DFT results

## K2MgZr2Se6 (C2/m)
r2SCAN+rVV10 shifted to the HSE06 gap results
index of refraction at 589 nm for light polarized perpendicular to the ab-plane: 2.54
index of refraction along a at a wavelength of 589 nm: 3.13
b-axis refractive index at 589 nm: 3.16

## CdGaAlS4 (I-4)
r2SCAN meta-GGA results
average QTAIM atomic volume of Cd: 19.9 Å³
average QTAIM atomic volume of Ga: 12.5 Å³
average QTAIM atomic volume of Al: 5.2 Å³
average QTAIM atomic volume of S: 30.4 Å³

## HfZrAsP (P-6m2)
r2SCAN meta-GGA results
elastic constant C11: 215 GPa
elastic constant C12: 91.9 GPa
elastic constant C13: 99.4 GPa
elastic constant C33: 250 GPa
elastic constant C44: 127 GPa

## ScPtCu2 (Pmmn)
r2SCAN meta-GGA results
volume-normalized absorption cross section of a small nanosphere in water (400–700 nm): 13 μm²/μm³
volume-normalized absorption cross section of a small nanosphere in water (700–1350 nm): 7.4 μm²/μm³